YFe4As2 in P42/mnm, No. 136
functional: OFR2
N(E) within ~0.4 eV of E_F: 0.710 states/eV per atom
spin polarisation near the Fermi level: -40.01 %
largest atomic spin magnetic moment: 2.537 μ_B

Y3Cu2In3(10-10) surface in P-62m, No. 189, 6.5 Å film
functional: HSE03
remark: doubtful: it includes the strain energy of another functional's geometry
E_surf: 1.34 J/m^2

YNi2Zn(001) surface in Pmma, No. 51, 13.0 Å film
functional: r²SCAN+rVV10
E_surf: 1.18 J/m^2

FePt2Ga in I4/mmm, No. 139
functional: r²SCAN
N(E) within ~0.2 eV of E_F: 0.376 states/eV per atom
avg. Fermi velocity v_F: 5.853 10⁵ m/s
spin polarisation near the Fermi level: -42.37 %
Voigt–Reuss–Hill shear modulus: 69.58 GPa
Young's modulus (Voigt–Reuss–Hill average): 187.9 GPa
elastic constant C11: 278.7 GPa